Calculated properties

transition-state theory on rev-vdW-DF2//r²SCAN+rVV10 (no better than guessing on published processes) predicts that the initial uptake of HfCl4 with no inhibitor on Si(100)-(2×1), with one OH and one H on each dimer, and every OH on the same side of the row versus amorphous SiO2 with 4.1 OH per nm² (p_precursor = 10 Pa) (remark: this method missed its lab check on sticking probabilities; first steps on ideal surfaces, not a film's selectivity; one patch of a glass that a learned potential made; the slab has a lower form; this approach missed its lab check on selectivity) has a log10 of the uptake rate on hydroxylated Si over that on SiO2 (150 °C) of -0.2, a log10 of the uptake rate on hydroxylated Si over that on SiO2 (250 °C) of -0.4 and a log10 of the uptake rate on hydroxylated Si over that on SiO2 (350 °C) of -0.5.